| formula | symmetry | case | functional | remark | result |
|---|---|---|---|---|---|
| gaseous IrF(CO)2 | - | name: dicarbonylfluoroiridium | G0W0@ωB97X-D3(BJ)//ωB97X-D3(BJ) | not checked against measurements | binding energy of occupied level 1 (counted from the highest, with levels of like energy grouped) 9.6 eV; binding energy of occupied level 2 (counted from the highest, with levels of like energy grouped) 10.5 eV; binding energy of occupied level 3 (counted from the highest, with levels of like energy grouped) 10.8 eV; binding energy of occupied level 4 (counted from the highest, with levels of like energy grouped) 11.3 eV; binding energy of occupied level 5 (counted from the highest, with levels of like energy grouped) 14.0 eV; binding energy of occupied level 6 (counted from the highest, with levels of like energy grouped) 14.4 eV |
| H-terminated Ge(100)-(2×1) (one H per dimer atom) | - | etch step (*Ge)2(*GeH)Ge(OCH3) + HF(g) → (*Ge)2GeF(OCH3) + *GeH2 (HF breaking the Ge-Ge dimer bond), 1.28 nm² slab model | r2SCAN+rVV10 | - | zero-point correction to the activation barrier (from the adsorbed state) -0.09 eV; zero-point correction to the transition-state energy (relative to the separated reactants) -0.01 eV; zero-point correction to the adsorption energy before reaction 0.08 eV; zero-point correction to the reaction energy (from the separated reactants to the product) 0.01 eV |
| entrance-channel complex of the gas-phase Sc(CH3)2Cl + Al(CH3)3 → Sc(CH3)3 + Al(CH3)2Cl exchange reaction | - | singlet state | ωB97M-V//ωB97X-D3(BJ) | not checked against measurements | enthalpy at 298 K relative to the separated reactants -168.0 kJ/mol |
| FeF3(01-12) at its fivefold site | - | reaction Fe(acac)2* + F* → Fe vacancy + FeF(acac)2(g) at a top Fe atom (originally bonded to 5 F), 1.33 nm² cell | rev-vdW-DF2//r2SCAN+rVV10 | not checked against measurements; a state may be metastable; crowded by its periodic images | desorption energy of the etch product 3.25 eV |
| amorphous InGaZnO_x (In/Ga/Zn molar ratio 2/3/1) | - | metal with a share of the trapped electrons at an O vacancy holding one H (charge -1; with two electrons trapped on metals) | LAK ΔSCF on r2SCAN geometries | not checked against measurements; a learned potential made the glass; some sites may ionize in a larger cell; some sites aren't minima in HSE06; some sites include a lasting rearrangement of the glass; most sites are probably less stable than at charge +1 | scatter (1σ) of the core-level Ga 2p binding-energy shift (over 24 sites where that is Ga) 0.29 eV; scatter (1σ) of the core-level In 3d binding-energy shift (over 26 sites where that is In) 0.27 eV |
| gaseous Ti(CH3O)3F | - | - | ωB97X-D3(BJ) | - | dipole moment 3.81 D |
| gas-phase dissociative ionization e⁻ + Se(NMe2)(OH) → Se(OH) + NMe2⁺ (rearranged) + 2 e⁻ | - | - | B2GP-PLYP-D3(BJ)//ωB97X-D3(BJ) | not checked against measurements | thermochemical threshold energy at 0 K 7.98 eV |
| F-terminated Si0.5Ge0.5(100)-(2×1) surface with one F per dimer atom | - | etch step F2(g) → F (on a further Ge) + F (on its neighbour Si and the site's own Ge), with the surface's Si-Ge (the named bond) parted (the first reaction of F2 near the Ge-Si back bond of (*Si)2(*SiF)GeF), near the site: one Si atom starts bonded to Si at 2.35, Ge at 2.39, Ge at 2.40, Ge at 2.40 Å, 1.22 nm² cell | rev-vdW-DF2//r2SCAN+rVV10 | not checked against measurements; one random arrangement of the alloy | adsorption energy before reaction (negative if bound) -0.19 eV; reaction energy (from the separated reactants to the product) -4.86 eV |
| amorphous InGaZnO_x (In/Ga/Zn molar ratio 1/4/1) | - | 14 O atoms (those within 4 Å of the defect) at an O vacancy holding one H (charge +1; as H on metal; the missing O was bonded to 1 In and 2 Ga; nearest metals Ga at 2.1 Å, In at 2.5 Å, Ga at 2.6 Å, Ga at 3.2 Å and Ga at 3.4 Å) | r2SCAN meta-GGA | not checked against measurements; a learned potential made the glass; without the cell's charged background, about 0.2 eV higher per unit of positive charge | mean initial-state O 1s binding-energy shift (relative to the same atoms without the defect) 0.14 eV |
| rutile TiO2 | - | titanium-site tungsten (WTi), charge 0, spin 1, about Cs symmetry, nucleus: O with 3 Ti at 1.88 to 2.03 Å, 2.03 Å from the atom with the most spin | HSE06 hybrid DFT | - | isotropic ¹⁷O hyperfine coupling a 2.99 MHz; axial ¹⁷O hyperfine coupling b (A∥ = a + 2b) -1.42 MHz; quadrupole coupling eQVzz/h of ¹⁷O 1.33 MHz; field-gradient asymmetry η 0.82; net spin on the atom (in its Voronoi cell) 0.015 electrons; net s spin on the atom (in its PAW sphere) -0.001 electrons |
| bare Si(100), with buckled dimers (p(2×2)) | - | one impact of a neutral 25 eV C atom, incident along the normal, aimed at a point 0.1 Å from the highest Si atom, on a line that passes 0.10 Å from Si at the top and 1.82 Å from Si 1.4 Å below the top, slab at 0 K | r2SCAN molecular dynamics | not checked against measurements; not converged with the k-mesh; one trajectory, not a mean | number of the slab's bonds left broken (between the atoms that remain, after relaxing) 2; number of new bonds in the slab (between the atoms that remain, after relaxing) 8 |
| Nb2O5 with an amorphous structure | - | reaction Nb-O + NH3 → Nb-NH2 + H-O of one molecule with one Nb-O bond, breaking one 1.84 Å bond, chosen for its low saddle-point energy, between an attacked Nb with 5 O ligands and a leaving O linking 2 Nb at an angle of 132° | r2SCAN+rVV10 | this method missed its lab check on reaction energies; a learned potential made the glass; other bonds change too; the search is unsure in glasses with a metal | free energy of reaction (each gas at 1 bar, 25 °C) -0.64 eV; free energy of reaction (each gas at 1 bar, 400 °C) 0.03 eV; free energy of reaction (each gas at 1 bar, 900 °C) 0.88 eV |
| sapphire (Al2O3) | - | aluminum-site beryllium (BeAl), charge 0, spin 1/2, about C1 symmetry, nucleus: Al with 6 O at 1.85 to 1.96 Å, 1.9 Å from the atom with the most spin | DD-PBE0 on HSE06 geometries | - | quadrupole coupling eQVzz/h of ²⁷Al -2.62 MHz; net spin on the atom (in its Voronoi cell) -0.005 electrons |
| the aqueous cleavage of the Ge-O bond of Ge(SiH3)3-OH (a cluster model of SiGe) by HF | - | 3 further explicit waters, etchant at 1 mol/L, direct path with no adduct | LC-ωPBE-D3(BJ)/SMD//B3LYP-D4 | this method missed its lab check | Gibbs energy of the reactant complex relative to the separated reactants (25 °C) 15.8 kJ/mol; Gibbs energy of the transition state relative to the separated reactants (Ge-F forms, Ge-O breaks and 4 H transfers, 25 °C) 67.2 kJ/mol; Gibbs energy of the product complex relative to the separated reactants (25 °C) 7.1 kJ/mol |
| As vacancy near the heterointerface of In0.5Al0.5As grown pseudomorphically on In0.5Ga0.5As(001) | - | depth in In0.5Al0.5As = 2.2 Å relative to interface 1, first-shell neighbours 2×Al, 2×In | HSE06 hybrid DFT | one site in one model; one charge is only metastable; this method missed its lab check | transition level above valence band of In0.5Al0.5As (+3/+1) -0.10 eV; transition level below conduction band of In0.5Al0.5As (+3/+1) 1.43 eV; transition level above valence band of In0.5Ga0.5As (+2/+1) -0.60 eV; transition level below conduction band of In0.5Ga0.5As (+2/+1) 1.11 eV; transition level above valence band of In0.5Al0.5As (+2/+1) -0.38 eV; transition level below conduction band of In0.5Al0.5As (+2/+1) 1.71 eV |
| a-InZnO (In:Zn = 5:1) | - | O atom (bonded to 2 In and 2 Zn; 3.45 Å from the defect) at interstitial H (charge -1; as a hydroxyl; nearest metals Zn at 2.2 Å, In at 2.4 Å, In at 2.5 Å, In at 2.7 Å and In at 3.1 Å) | LAK on r2SCAN geometries | such values missed their lab check; a learned potential made the glass; the structure isn't a minimum in HSE06; it may ionize in a larger cell; metals trap two of the electrons, and in HSE06 such forms are almost never as stable as charge +1; includes a lasting rearrangement of the glass | quadrupole coupling C_Q of ¹⁷O 2.30 MHz |
| ZrSiO4 with an amorphous structure | - | one Kr atom, at one cell's bottleneck, in a ring of 5 Zr, 4 Si and 9 O atoms, centred 1.84 Å from the nearest atom of the undisturbed glass, closest contact Kr to O 2.63 Å | r2SCAN+rVV10 | not checked against measurements; a learned potential made the glass; bonds of the glass change | barrier to permeation (highest point of the easiest path through the glass, relative to the free gas) 2.15 eV; barrier to diffusion (highest point of the easiest path through the glass, relative to the lowest site) 1.64 eV; zero-point correction to the barrier to permeation 0.02 eV |
| Ni in place of one N atom 0.8 Å below the N-terminated ε-TaN(10-11) surface | - | Ni relaxes off the site | rev-vdW-DF2 | - | height of Ni above the clean surface's top atoms 0.23 Å; displacement of Ni from the lattice site 1.19 Å; distance from Ni to the nearest N 2.11 Å; distance from Ni to the nearest Ta 2.47 Å; Bader charge of Ni -0.58 e; largest displacement of a host atom 0.15 Å |
| H-elimination step cyclo[CCHCHCHCH]* → cyclo[CCCHCHCH]* + H* on an Ir(100) slab | - | - | optB88-vdW//rev-vdW-DF2 | the same calculation in rev-vdW-DF2 missed its lab check | activation barrier from the adsorbed reactant 0.60 eV |
| acid hydrolysis of the Zr–O bond in the ZrO2 cluster model Zr(OH)3-OZr(OH)3 by aqueous H3O⁺ | - | 3 extra explicit H2O, [etchant] = 1 M, hydrolysis pathway | PBE0-D3(BJ)/SMD//B3LYP-D4 | this method missed its lab check; includes the metal's uptake of water; the metal may hold too few waters; forms with a further bridge, which can be much lower, were left out | Gibbs energy of the reactant complex relative to the separated reactants (25 °C) -77.4 kJ/mol; Gibbs energy of the transition state relative to the separated reactants (Zr-O breaks, 25 °C) -33.3 kJ/mol |
| galena (PbS) | #225 | interstitial ruthenium (Ru_{i}) | DD-RSH-CAM | a lower state may be missing; a charge may not be stable; this method missed its lab check on levels | zero phonon line (electron capture at charge +2) 0.31 eV |
| rearranged form of amorphous Si3N4 with F and NH | - | one impact of a neutral 35 eV Ar atom, incident along the normal, aimed at a point 0.1 Å from the highest Si atom, on a line that passes 0.69 Å from F 0.6 Å above the top and 0.10 Å from Si 0.8 Å below the top, slab at 0 K, at the moment of the greatest force on the projectile | r2SCAN+rVV10 on r2SCAN geometries | not checked against measurements; one trajectory, not a mean; a learned potential made the glass | potential energy (relative to the slab at rest and the projectile far away) 10.47 eV |
| amorphous In-Zn oxide (In:Zn = 1:2) | - | O atom (bonded to 2 In and 3 Zn; 2.96 Å from the defect) at an O vacancy with one H 2.9 Å away (charge -1; as H on metal; the missing O was bonded to 1 In and 3 Zn; the metals nearest to the vacant site are Zn at 1.5 Å, Zn at 1.6 Å, Zn at 1.9 Å, In at 2.7 Å and In at 2.9 Å) | HSE06 on r2SCAN geometries | such values missed their lab check; a learned potential made the glass; metals trap two of the electrons, and in HSE06 such forms are almost never as stable as charge +1 | quadrupole coupling C_Q of ¹⁷O -1.35 MHz |
| gaseous RhBr(CO)2 | - | name: bromodicarbonylrhodium | binary-encounter-Bethe (BEB) theory on G0W0 levels//ωB97X-D3(BJ) | not checked against measurements | total electron-impact ionization cross section at 70 eV 15.9 Å²; total electron-impact ionization cross section at 100 eV 15.7 Å²; total electron-impact ionization cross section at 200 eV 12.8 Å²; total electron-impact ionization cross section at 500 eV 7.75 Å²; total electron-impact ionization cross section at 1000 eV 4.75 Å² |
| glassy InGaZnO4 | - | Zn atom (bonded to 3 O; to 4 O without the defect; 3.75 Å from the defect) at interstitial H (charge -1; as H on metal; nearest metals In at 1.8 Å, In at 2.2 Å, Zn at 2.4 Å, Ga at 3.1 Å and Ga at 3.3 Å) | HSE06 on r2SCAN geometries | such values missed their lab check; a learned potential made the glass; usually not the lowest form at this charge; includes a lasting rearrangement of the glass | quadrupole coupling C_Q of ⁶⁷Zn 56.6 MHz |
| antipolar orthorhombic (Pbca) HfO2 with La on 6.25% of the cation sites and compensating vacancies on 1.56% of the O sites | - | clamped to the polar phase's (001) plane at +3% biaxial strain, in its own lowest orientation, one quasi-random Hf30La2O63 cell | r2SCAN+rVV10 | not checked against measurements | energy relative to the polar Pca21 film -25.5 meV per formula unit |
| amorphous InGaZnO_x (In/Ga/Zn molar ratio 2/1/3) | - | O atom (bonded to 2 Ga and 2 Zn; 3.03 Å from the defect) at an O vacancy holding one H (charge -1; as H on metal; the missing O was bonded to 2 In and 2 Zn; nearest metals Zn at 1.7 Å, In at 1.8 Å, Zn at 2.0 Å, In at 2.4 Å and In at 3.5 Å) | HSE06 on r2SCAN geometries | such values missed their lab check; a learned potential made the glass; it may ionize in a larger cell; metals trap two of the electrons, and in HSE06 such forms are almost never as stable as charge +1 | quadrupole coupling C_Q of ¹⁷O 4.45 MHz |
| reaction GeH3-OH + F⁻ (Ge–O cleavage, aq) | - | plus 3 explicit H2O, etchant conc. 1 M, proceeding associatively | r2SCAN-D4/SMD//B3LYP-D4 | this method missed its lab check; the change with temperature is unreliable; rough, as its top isn't a saddle | log10 of the Eyring rate per bond in s⁻¹ (80 °C, 1 mol/L of etchant) -0.5 |
| wurtzite AlN with 8.33% Ti on the cation sublattice and 8.33% C on the anion sublattice | - | no applied stress, one quasirandom Al44Ti4C4N44 supercell, lowest-energy route found for polarity inversion of 48 f.u., path unconstrained | DFT (PBEsol) | not checked against measurements | switching barrier 81.6 meV per formula unit |
| GaAs | - | nitrogen-vacancy pair (NAs–VGa), global-minimum configuration found for each charge state | r2SCAN meta-GGA | - | relaxation volume (charge -2, Fermi level at the valence band top) -32.0 Å³; relaxation volume (charge -2, Fermi level at the conduction band bottom) -67.4 Å³; slope of the formation energy with tensile biaxial strain in the (001) plane (charge -2, Fermi level at the valence band top, minimum over orientations) 139 meV/%; slope of the formation energy with tensile biaxial strain in the (001) plane (charge -2, Fermi level at the valence band top, maximum over orientations) 179 meV/%; slope of the formation energy with tensile strain under uniaxial stress along [110] (charge -2, Fermi level at the valence band top, minimum over orientations) 39 meV/%; slope of the formation energy with tensile strain under uniaxial stress along [110] (charge -2, Fermi level at the valence band top, maximum over orientations) 137 meV/% |
| Ta(110) clean surface | - | reaction GaMe3 → GaMe2* + Me* (dissociative adsorption), lateral cell area of 1.23 nm² | r2SCAN+rVV10 | not checked against measurements | adsorption energy before reaction (negative if bound) -2.16 eV; reaction energy (from the separated reactants to the product) -3.23 eV |
| cubic Y2O3 | Ia-3 | La migration by the interstitial mechanism, path: the lowest for long-range travel, charge +3 | DFT (PBEsol) | not checked against measurements | migration barrier 1.83 eV; migration volume (positive if pressure raises the barrier) 6.7 Å³; slope of the migration barrier with tensile biaxial strain in the (001) plane (minimum over orientations) -184 meV/%; slope of the migration barrier with tensile biaxial strain in the (001) plane (maximum over orientations) 9 meV/%; slope of the migration barrier with tensile strain under uniaxial stress along [110] (minimum over orientations) -94 meV/%; slope of the migration barrier with tensile strain under uniaxial stress along [110] (maximum over orientations) 26 meV/% |